Calculated properties

At the HSE06 level, V_Al near the interface of coherently strained Al0.25Ga0.75N on GaN(0001) (6.1 Å into the Al0.25Ga0.75N from interface 2, the N face, (000-1), of GaN against Al0.25Ga0.75N, at a site bonded to 4 N) (remark: one site in one model; a metastable level; the defect moves or rebonds away from this site; a broken-symmetry spin state; this method missed its lab check; includes rebonding) shows an ε_vert(+2→+1) − E_VBM(GaN) of 1.94 eV, a relaxation energy after the vertical transition from charge +2 to +1 of 0.95 eV and a mass-weighted displacement ΔQ between charge states +2 and +1 of 12.0 amu^½ Å.
At the ωB97X-D3(BJ) level, the reactant complex of the gas-phase ligand exchange MoO2(acac)2 + Zn(C2H5)2 → MoO2(C2H5)(acac) + Zn(C2H5)(acac) (singlet; acac: acetylacetonate) shows a Zn–O separation for the bond created by the reaction of 2.58 angstrom and a Zn–O Mayer BO (bond made in the reaction) of 0.00.
At the binary-encounter-Bethe (BEB) theory on Hartree-Fock orbitals with an ωB97M-V threshold level, gaseous Ru(C6H6) (name: (benzene)ruthenium) (remark: not checked against measurements) shows an electron-impact ionisation rate coefficient for Maxwellian electrons at kT = 2 eV of 2.5e-15 m³/s.
According to RPBE//rev-vdW-DF2, CH3OH* → CH3O* + H* on Ru(0001) precovered with 2.9 PF3/nm² (1.02 nm² cell) (remark: not checked against measurements) has a reaction energy at infinite separation of the adsorbed species of -0.31 eV.
At the r2SCAN+rVV10 level, the reaction GeH4(g) → GeH3* + H* (dissociative adsorption; GeH3 goes to the N atom and H to the In atom) at two bonded surface atoms (bare In and bare N) on clean InN(11-20) (1.40 nm² cell) (remark: this method missed its lab check on barriers) shows an activation energy with respect to the adsorbed reactant of 0.60 eV, an energy of the transition state above the separated reactants of 0.08 eV, a reverse activation barrier Ea(rev) of 1.67 eV and an energetic span of the reaction path (largest rise from any state to a later one) of 0.60 eV.
At the r2SCAN level, an In atom (with a share of the trapped electrons; neighbours O at 2.20, 2.25, 2.26, 2.27 and 2.38 Å; nearest metal Zn at 2.72 Å; 2.13 Å from the defect) at an O vacancy with one H 3.5 Å away (charge -1; as H on metal; the missing O was bonded to 1 In and 3 Zn; the metals nearest to the vacant site are Zn at 1.5 Å, Zn at 2.0 Å, Zn at 2.1 Å, In at 2.1 Å and In at 3.5 Å) in amorphous InZnO_x (In/Zn = 1/3) (remark: such values missed their lab check, which had only other elements; a learned potential made the glass; it may ionize in a larger cell; metals trap two of the electrons, and in HSE06 such forms are almost never as stable as charge +1; the sign means little, as η is near 1) shows a ¹¹⁵In quadrupolar coupling constant C_Q of 165 MHz and an asymmetry parameter of the nuclear quadrupole interaction of 0.93.
At the rev-vdW-DF2 level, an ordered monolayer of the phosphonic acid C12H27O3P (R-PO(OH)2 → RPO3H* + ½ H2, R = dodecyl) on bare CoSi2(111), ending in a Si-Co-Si trilayer (4.1 molecules per nm², 2 per cell) (remark: a proton has passed between the heads, so the equation gives their average form; includes a rearrangement of the surface) shows a number of gauche defects in the chains of 0 per cell, a mean number of surface anchoring bonds of 2 per molecule and a mean O_ads–Si_surf bond length of 1.87 angstrom.
According to rev-vdW-DF2, an ordered monolayer of the amine C12H27N (R-NH2 → RNH2*, R = dodecyl) on bare Pt(111) (4.28 molecules per nm², 2 per cell) (remark: this kind of calculation missed its lab check; such changes were mostly too negative) has a WF shift vs. uncoated substrate of -3.43 eV.
According to rev-vdW-DF2, cyclo-CCHCHCH(O)CHCH adsorbed on Ir(100) has a shortest O–Ir bond length between adsorbate and surface of 2.11 angstrom, a shortest C–Ir bond length between adsorbate and surface of 2.05 angstrom, a length of the O–C bond in the adsorbed state of 1.47 angstrom and a longest carbon-carbon bond length in the adsorbate of 1.52 angstrom.
According to PBEsol, the band of the rock of CH3 bonded to Si (the lower in wavenumber of 2 such; 3 modes per cell) at the reacting site after the step SiMe3(NMe2) → SiMe3* + NMe2* on bare Cu(100) (1.0 nm² cell) (remark: not checked against measurements; the product may have lower forms) has an infrared intensity per cell for polarization perpendicular to the surface of 0.3 km/mol.
At the RPBE level, an ordinary Si-O bond near the interface of HfO2 with Si(001) (0.4 Å into the Si from interface 1, the upper (001) face of Si against HfO2, total charge 0, reaction: Si-O + H2O → Si-OH + H-O) (remark: one path at one site in one model; the bonds that change differ from those named; not checked against measurements) shows an activation energy of the forward reaction of 1.39 eV, a backward barrier of 0.82 eV and an energy of the final state relative to the initial state of 0.57 eV.
At the r2SCAN+rVV10 level, Ca-substituted wurtzite ZnS (16.7% cation-site substitution) (stress-free, one quasi-random Zn40Ca8S48 cell, uniform polarization reversal through the layered hexagonal structure) (remark: this method missed its lab check; real films switch at far lower fields) shows an intrinsic Ec from the steepest slope of the path (forward) of 24.7 MV/cm and a backward-switching intrinsic Ec, from the steepest gradient of the energy–polarization path of 26.4 MV/cm.
At the HSE06 level, O-site C with added H close to the a-Al2O3/a-InGaZnO4 interface (1.2 Å into the amorphous InGaZnO4 from interface 1) (remark: one site in one model; its depth differs with its charge) shows a total spin magnetic moment (q = 0) of 1 Bohr magnetons and a Hirshfeld spin on the main spin-bearing atom, C, q = 0 of 0.60 Bohr magnetons.
At the DD-PBE0 + transition-state theory with r2SCAN prefactors level, interstitial H in amorphous In-Al-Zn oxide (In:Al:Zn = 3:1:2) (mean over sites) (remark: a learned potential made the glass; not checked against measurements; in r2SCAN it would probably ionise first at some sites; a larger cell would probably lower r2SCAN's barrier at most sites) shows a log10 of the rate in Hz at 100 °C for the lowest-barrier hop that takes H off a metal and into a hydroxyl, charge -1 of -1.5, a log10 of the rate in Hz at 250 °C for the lowest-barrier hop that takes H off a metal and into a hydroxyl, charge -1 of 2.7 and a log10 of the rate in Hz at 400 °C for the lowest-barrier hop that takes H off a metal and into a hydroxyl, charge -1 of 5.1.
At the r2SCAN with half a core hole level, an O atom (neighbours Ga at 1.85 Å (which has 5 O), Zn at 2.15 Å (4 O), In at 2.23 Å (6 O), In at 2.25 Å (5 O); 2.44 Å from the defect) at an O vacancy (charge +2; the missing O was bonded to 2 In and 1 Ga; nearest metals Ga at 2.3 Å, In at 2.5 Å, Zn at 2.6 Å, In at 2.9 Å and Zn at 3.2 Å) in non-crystalline InGaZnO4 formed by cooling at 3 kelvin per picosecond (remark: such values missed their lab check; a learned potential made the glass; includes a lasting rearrangement of the glass) shows an O K-edge absorption onset shift relative to the same atom without the defect of 0.42 eV and a change in oxygen K-edge X-ray absorption centroid energy from that of the same atom without the defect of 0.02 eV.
According to ωB97X-D3(BJ), the gas-phase adduct of MoO(OH)Cl3 with H2O preceding protonolysis to MoO(OH)2Cl2 and HCl (singlet) has an entropy relative to the separated reactants at 298 K and 1 bar of -150.6 J/(mol K) and a sum of Hirshfeld charges on the atoms of the first reactant of -0.14 e.